With DFT (r2SCAN), we obtain for NbN (No. 221) a density ρ of 6.97 g cm⁻³, an energy relative to competing phases of 604 meV/atom, a cohesive energy (E<sub>coh</sub>) of 6.34 eV per atom and a total density of states (TDOS) at E<sub>F</sub> of 0.85 per eV per atom. Measurements on NbN (NaCl type, Fm-3m) find a cohesive energy of 7.49 eV per atom. Measurements on NbN (cubic, Fm-3m) find a density of 8.36 g/cm³ (theoretical density).
Calculations on K<sub>7</sub>CuSi<sub>8</sub> (No. 205) with DFT (r2SCAN) yield a density ρ of 1.97 g cm⁻³, an energy relative to competing phases of 7 meV/atom and a cohesive energy (E<sub>coh</sub>) of 3.07 eV per atom.
With DFT (r2SCAN), we obtain for Ta<sub>2</sub>BC (No. 63) a density ρ of 14.12 g cm⁻³, an energy relative to competing phases of 47 meV/atom, a cohesive energy (E<sub>coh</sub>) of 8.13 eV per atom and a total density of states (TDOS) at E<sub>F</sub> of 0.33 per eV per atom.
Calculations on NdIr2Si2 (I4/mmm) with DFT (r2SCAN) yield a density ρ of 11.38 g cm⁻³, an energy relative to competing phases of -103 meV/atom and a total density of states (TDOS) at E<sub>F</sub> of 0.39 per eV per atom.
With DFT (r2SCAN), we obtain for NaLi4Mg4Zn5BeAl5Te20 (P1) a density ρ of 4.33 g cm⁻³, an energy relative to competing phases of 25 meV/atom and a cohesive energy (E<sub>coh</sub>) of 3.00 eV per atom.
With DFT (r2SCAN), we obtain for HfTaCuGeSi<sub>2</sub>S (No. 129) a density ρ of 8.96 g cm⁻³, an energy relative to competing phases of 45 meV/atom, a cohesive energy (E<sub>coh</sub>) of 5.59 eV per atom and a total density of states (TDOS) at E<sub>F</sub> of 0.16 per eV per atom.
With r2SCAN+rVV10, we obtain for CsMgSiTe3 (P-31m) a density ρ of 4.36 g cm⁻³, an energy relative to competing phases of 2 meV/atom and a cohesive energy (E<sub>coh</sub>) of 3.29 eV per atom.
With DFT (r2SCAN), we obtain for Zr10Pb3B14Bi (P3m1) a density ρ of 7.96 g cm⁻³, an energy relative to competing phases of 42 meV/atom, a cohesive energy (E<sub>coh</sub>) of 6.35 eV per atom and a total density of states (TDOS) at E<sub>F</sub> of 0.21 per eV per atom.
Calculations on SrHo<sub>2</sub>Te<sub>4</sub> (No. 166) with r2SCAN+rVV10 yield a density ρ of 6.34 g cm⁻³ and an energy relative to competing phases of 67 meV/atom.
Calculations on spinel FeRh<sub>2</sub>S<sub>4</sub> with r2SCAN+rVV10 yield a density ρ of 5.42 g cm⁻³, an energy relative to competing phases of 9 meV/atom and a cohesive energy (E<sub>coh</sub>) of 4.73 eV per atom.
With DFT (r2SCAN), we obtain for Na3SF (Pm-3m) a density ρ of 2.37 g cm⁻³, an energy relative to competing phases of 48 meV/atom and a cohesive energy (E<sub>coh</sub>) of 3.31 eV per atom.
With DFT (r2SCAN), we obtain for Ti4NbN5 (I4/mmm) a density ρ of 6.03 g cm⁻³, an energy relative to competing phases of 51 meV/atom, a cohesive energy (E<sub>coh</sub>) of 6.68 eV per atom and a total density of states (TDOS) at E<sub>F</sub> of 0.41 per eV per atom.
Calculations on TaAlSi (Fdd2) with DFT (r2SCAN) yield a density ρ of 8.51 g cm⁻³, an energy relative to competing phases of 69 meV/atom, a cohesive energy (E<sub>coh</sub>) of 5.78 eV per atom and a total density of states (TDOS) at E<sub>F</sub> of 0.29 per eV per atom.
Calculations on ordered Ba<sub>0.25</sub>Sr<sub>0.75</sub>O (No. 221) with r2SCAN+rVV10 yield a density ρ of 5.32 g cm⁻³, an energy relative to competing phases of 43 meV/atom and a cohesive energy (E<sub>coh</sub>) of 5.38 eV per atom.
Calculations on LiCaLaWO<sub>6</sub> (No. 4) with DFT (r2SCAN) yield a density ρ of 6.36 g cm⁻³, an energy relative to competing phases of 8 meV/atom and a cohesive energy (E<sub>coh</sub>) of 6.27 eV per atom.
With r2SCAN+rVV10, we obtain for ordered GaSb<sub>0.25</sub>As<sub>0.75</sub> (No. 156) a density ρ of 5.42 g cm⁻³, an energy relative to competing phases of 43 meV/atom and a cohesive energy (E<sub>coh</sub>) of 3.35 eV per atom.